Calculated properties

Formula, Symmetry, Theory, Remark, ω_max(Γ) [1/cm]
tetragonal Ga1 In5 Sb6, "P-4m2, tetragonal", PBEsol, without LO-TO splitting, 197